First-principles data

Q: What does HSE06 give for the S–Mg complex (S_C–Mg_C) in C [Fd-3m, No. 227] (charge +1, spin 1/2, about C3v symmetry, nucleus: C with 4 C at 1.47 to 1.57 Å, 1.47 Å from the atom with the most spin, mean of 6 alike)?
A: The A(¹³C) principal value (smallest in magnitude) is -7.35 MHz, the principal ¹³C hyperfine coupling constant of intermediate magnitude is -8.78 MHz, the largest-magnitude principal value of the ¹³C hyperfine tensor is -9.29 MHz and the core contribution to A_iso(¹³C) is 0.73 MHz.

Q: What does HSE06 give for the Ti–Be complex (Ti_Si–Be_Si) in 4H-SiC [P6_3mc, No. 186] (4H polytype, charge 0, spin 1, on the hexagonal site of Si and the quasi-cubic site of Si, about Cs symmetry, nucleus: C with 1 Be at 1.79 Å, 2 Si at 1.85 Å and 1 Ti at 2.01 Å, 3.03 Å from the atom with the most spin)?
A: The A(¹³C) principal value (smallest in magnitude) is 6.04 MHz, the principal ¹³C hyperfine coupling constant of intermediate magnitude is 8.38 MHz, the largest-magnitude principal value of the ¹³C hyperfine tensor is 47.6 MHz and the core contribution to A_iso(¹³C) is -16.9 MHz.